Computed values

## MgO, vanadium dopant on a Mg site, M_tot = 1 μ_B at q = +2, M_tot = 2 μ_B at q = +1
HSE results
remark: such barriers missed their lab check, and real ones can be far lower
classical electron capture barrier at charge +2 from the configuration coordinate diagram: 2.29 eV
Marcus barrier for electron capture in charge state +2: 2.36 eV
Marcus activation energy for hole capture by the defect in charge state +1: 0.06 eV

## zircon-type ZrSiO4, interstitial H complexed with a La dopant on a Zr site (H_i–La_Zr), charge -1, spin 1/2, about C1 symmetry, nucleus: Zr with 8 O at 2.15 to 2.36 Å, with the most spin
PBEsol on HSE06 geometries results
remark: hardly checked against measurements for such a metal; this charge is never the stable one; much of the isotropic part may be the PAW potential's error; the isotropic part is numerically unsure by about 3 MHz; the orbital term is left out, and may be large; the isotropic part lacks core polarization
isotropic hyperfine parameter a for zirconium-91: 98.6 MHz

## AlN, P dopant on a N site (P_N), M_tot = 1 μ_B at q = +1, M_tot = 0 μ_B at q = 0
HISS results
remark: such values missed their lab check
full width at half maximum of the emission band at 0 K for electron capture at charge +1: 0.59 eV

## near-interface N vacancy in Al2SiO5/GaN(0001), GaN (0001) Ga-face against Al2SiO5, interface 1, 1.5 Å into GaN, site bonded to 4 Ga
HSE results
remark: one site in one model; the defect moves or rebonds away from this site; this method missed its lab check
isotropic part of the 69Ga hyperfine tensor at the atom with the largest spin, charge state +2: 4492.7 MHz

## the gas-phase protolysis Rh(OH)Cl2 + H2O → Rh(OH)2Cl + HCl
ωB97X-D3(BJ) results
remark: a ground state's spin is unsure
Rh–Cl interatomic distance for the bond that reacts in the first reactant: 2.17 angstrom
Rh–Cl Mayer bond order in the first reactant (reacting bond): 1.04
Hirshfeld stockholder charge of the first reactant's rhodium atom: 0.50 e

## O vacancy with added H and F near the interface of orthorhombic Hf0.5Zr0.5O2(100) on amorphous SiO2, located 0.7 Å inside the orthorhombic Hf0.5Zr0.5O2 layer from interface 1
HSE results
remark: one site in one model; its depth differs with its charge; this method missed its lab check
thermodynamic transition level (+2/0) with respect to the valence band maximum of orthorhombic Hf0.5Zr0.5O2: 4.25 eV
thermodynamic transition level (0/-2) with respect to the valence band maximum of orthorhombic Hf0.5Zr0.5O2: 5.20 eV

## hydroxylated (-111) surface of monoclinic HfO2 with 2.3 terminal OH/nm² and 2.3 bridging OH/nm², band of the O-H stretch of hydrogen-bonded OH bonded to two Hf (the lower in wavenumber of 2 such; one mode per cell) at the reacting site after the step O-H* + SiCl4 → O-SiCl3* + HCl, cell covering 1.3 square nanometres
r2SCAN+rVV10 results
remark: such values missed their lab check in r2SCAN+rVV10; the product may have lower forms
harmonic normal-mode frequency: 3240 cm⁻¹
harmonic frequency with H replaced by D: 2362 cm⁻¹

## Ti [No. 194], Be_Ti at the unstable stacking fault along the 1/3[-12-10] slip path on (10-10)
r²SCAN results
remark: this method probably overstates the magnetism
dNN(Be), site closest to fault plane: 2.655 angstrom
shortest bond length of Be in the bulk-like region away from the fault: 2.776 angstrom

## amorphous Ga-Zn oxide (Ga:Zn = 1:2), Zn atom (bonded to 4 O; 3.87 Å from the defect) at an O vacancy (charge +2; the missing O was bonded to 1 Ga and 2 Zn; nearest metals Zn at 1.8 Å, Ga at 1.9 Å, Zn at 2.2 Å, Ga at 3.1 Å and Zn at 3.4 Å)
LAK on r2SCAN geometries results
remark: such values missed their lab check; a learned potential made the glass; includes a lasting rearrangement of the glass
electric quadrupole interaction constant C_Q(⁶⁷Zn): 20.9 MHz

## V_O–N complex near the a-HfO2/a-InGa3Zn2O8 interface, at a depth of 2.0 Å in amorphous HfO2 from interface 1
r²SCAN results
remark: one site in one model; includes a wider rearrangement of the stack; a lower state of another sort isn't counted; a lower structure may be missing; the defect moves or rebonds away from this site; not checked against measurements
dissociation energy for release of a free N atom, EF = E_VBM of a-InGa3Zn2O8: 6.93 eV
binding energy of N relative to a free N atom (positive if bound), Fermi level at midgap of amorphous InGa3Zn2O8: 4.37 eV
Eb(N) at EF = EC of a-InGa3Zn2O8 (vs. free N atom, Eb > 0 means bound): 2.43 eV

## α-cristobalite SiO2(101) with 4.9 single silanols per nm², reaction O-H* + ZrCp(NMe2)3 → O-Zr(NMe2)3* + CpH (first ligand exchange), 1.63 nm² cell
HSE06-D3(BJ)//r2SCAN+rVV10 with a ωB97M-V cluster correction results
remark: r2SCAN+rVV10 missed its lab check on barriers; a barrierless path may exist; a higher saddle may lie on the way
forward barrier from the adsorbed state: 1.03 eV
transition-state energy relative to the separated reactants: -0.08 eV

## the gas-phase dissociative ionization e⁻ + AsCl2(hmds) → AsCl2⁺ + hmds + 2 e⁻, hmds: bis(trimethylsilyl)amido
ωB97M-V//ωB97X-D3(BJ) results
remark: not checked against measurements
thermodynamic threshold (T = 0 K): 11.81 eV

## Pca2₁ HfO2 with 6.25% La on cation sites, compensated by vacancies on 1.56% of O sites, (111) film, +2% biaxial strain, Hf30La2O63 SQS cell, homogeneous polarization switching with polar and spacer layers interchanged
r²SCAN results
remark: the same calculation in r2SCAN+rVV10 missed its lab check; another path to the same state is lower; real films switch at far lower fields
intrinsic coercive field for forward switching, from the steepest slope of the energy path: 8.4 MV/cm
Ec,int from the path's maximum slope, backward direction: 10.1 MV/cm

## RuSi [No. 221], freestanding (100) thin film (t = 3.06 nm), 21 atomic planes, top and bottom surfaces terminated by silicon
r²SCAN results
remark: this method missed its lab check on elements' work functions
electron work function: 5.56 eV

## alpha-Al2O3 [No. 167], Si dopant on an Al site complexed with a C dopant on an O site (Si_Al–C_O), charge 0, spin 1/2, about C1 symmetry, nucleus: Al with 5 O at 1.87 to 2.05 Å and 1 C at 2.04 Å, 2.04 Å from the atom with the most spin
PBEsol on HSE06 geometries results
remark: the isotropic part lacks core polarization
²⁷Al isotropic hyperfine coupling constant: 67.0 MHz
b(²⁷Al) = (A∥ − A_iso)/2: 6.92 MHz

## second intermediate in the aqueous cleavage of the Si-N bond of Si(OH)3-NHSi(OH)3 (a cluster model of silicon nitride) by OH⁻ with N(CH3)4⁺, 3 further explicit waters, etchant at 1 mol/L, its parts already together, associative path; at this point: adduct
ωB97M-V/SMD//B3LYP-D4 results
Wiberg bond index of the Si–N bond to the leaving group: 0.37
net atomic charge of the silicon centre from intrinsic atomic orbitals: 1.85 e
IAO partial charge of the leaving nitrogen atom: -0.96 e

## NH2/NH-terminated β-Si3N4(10-10) (4.5 and 4.5 nm⁻², respectively), reaction N-H* + WF6 → N-WF5* + HF (first ligand exchange), calculated in a cell of 1.32 square nanometers
transition-state theory on HSE06-D3(BJ)//r2SCAN+rVV10 with a ωB97M-V cluster correction results
remark: r2SCAN+rVV10 missed its lab check on barriers; other bonds change too
common logarithm of the rate coefficient in s⁻¹ for reaction from the adsorbed state at T = 400 °C: 6.5

## rutile GeO2 [P42/mnm], Hg on Ge's site, net spin 2 μB at charge 0 and 1 μB at charge -1
HSE06 + one-dimensional multiphonon theory results
remark: from an extrapolated curve; such values missed their lab check badly, and real capture can be far faster
electron capture cross-section σn at 300 K via direct multiphonon emission, defect charge q = 0 before capture: 8.6e-21 cm²
electron capture cross-section σn at 150 K via direct multiphonon emission, defect charge q = 0 before capture: 6.9e-21 cm²
electron capture cross-section σn at 450 K via direct multiphonon emission, defect charge q = 0 before capture: 1.7e-20 cm²
electron capture coefficient Cn at 300 K by direct multiphonon capture, initial charge state 0: 1.9e-13 cm³/s
thermal activation energy of σn near 300 K, electron capture at q = 0: 0.03 eV

## elementary step Ru(acac)3* → Ru(CH3C(O)CHC(CH2)O)(acac)2* + H* on Ru(0001) with 15.7 Zn nm⁻² preadsorbed, 1.59 nm² cell, acac: acetylacetonate
harmonic transition-state theory on rev-vdW-DF2 results
remark: this method missed its lab check on clean surfaces' barriers; may be too fast, as any rise to the separated fragments isn't counted
log10 k_fwd (s⁻¹) at 200 °C: -1.2
log10 k_fwd (s⁻¹) at 300 °C: 1.1
log10 k_fwd (s⁻¹) at 400 °C: 2.8
log10 of the reaction probability per incident gas molecule at 300 °C: -13.9

## bare Rh(111), ordered monolayer of the alkyne C12H5F17 (R-C≡CH → RCC* + ½ H2, R = 1H,1H,2H,2H-perfluorodecyl), 2.3 molecules per nm², 1 per cell
rev-vdW-DF2 results
remark: this kind of calculation missed its lab check
ML thickness (top atom of uncoated substrate to top atom of film, leaving out H): 10.3 angstrom

## bare Ta(110) surface, reaction W(CO)5* → W(CO)4* + CO* (further dissociation; following W(CO)6 → W(CO)5* + CO*; the grafted W is bonded to four Ta of the surface), cell cross-section 1.23 nm² parallel to the surface
r2SCAN+rVV10 results
remark: the starting surface has a lower form
ΔE_ZPE of activation: -0.04 eV
ZPE contribution to the reaction energy ΔE: -0.01 eV

## bare Co(0001) surface, band of the Mo-Cl stretch of Cl bonded to Mo (one mode per cell) at the reacting site after the step MoO2Cl2 → MoOCl2* + O*, cell covering 0.8 square nanometres
rev-vdW-DF2 results
remark: such values missed their lab check in r2SCAN+rVV10; the product may have lower forms
harmonic normal-mode frequency: 385 cm⁻¹

## V_O in amorphous In-Ga-Zn-O (In:Ga:Zn = 5:1:6 at. ratio), realization no. 2 of the 162-atom cell
HSE06 + transition-state theory with r2SCAN prefactors results
remark: a learned potential made the glass; not checked against measurements; corrected for the glass's own relaxation
log10 of the frequency factor D0 for diffusion in cm²/s, charge +2, 100–400 °C: -0.1

## CH3 adsorbed on Si-terminated NiSi2(111) precovered with 3.5 CH3 per nm², 1.15 nm² of surface per periodic cell
optB88-vdW//rev-vdW-DF2 results
remark: the same calculation in rev-vdW-DF2 missed its lab check on clean surfaces
adsorption energy ΔE_ads (exothermic negative): -2.53 eV
E_ads − E_ads(clean surface), positive if weaker: 0.16 eV